At the BLYP level, Hf₃GeO₈ [Pmm2] (remark: doubtful) shows a hole mass (harmonic mean over directions) of 1.868 m_e.
According to rSCAN, Mo₂SSe₂Te [P3m1] (+1.5% biaxial strain parallel to (0001), zero out-of-plane strain) has a hole mass (harmonic mean over directions) of 0.875 m_e.